With MACE-MPA-0 (machine-learned potential), we obtain for In₆Ga₂BAl₃Sb₁₂ (No. 1) a volume per atom of 31.9 Å3/atom.

Calculations on the point defect Mn_{Nb} in D022 NbAl₃ (20% Mn doping) with DFT (PBE) yield a density of states within about 0.4 eV of the Fermi energy of 0.186 states/eV per atom, an electron spin polarization in an energy window around EF of 7.64 %, a net μ_spin per cell of 1.938 μ_B and a maximum local spin moment of 2.072 μ_B.

Calculations on the (100) surface of Ga2AlSb3 (Imm2) (4.4 Å film) with DFT-LDA yield a CBM depth below vacuum of 3.90 eV.

Calculations on Pt₄Se₇Te (No. 8) with PBE+D3(BJ) yield a unit-cell parameter a of 20.49 angstrom, a lattice parameter b of 3.811 angstrom, a unit cell dimension c of 6.593 angstrom, a density of 9.941 g/cm3, an average nearest-neighbor distance ⟨dNN⟩ of 2.540 angstrom and a lattice parameter β (conventional cell) of 108.6 degrees.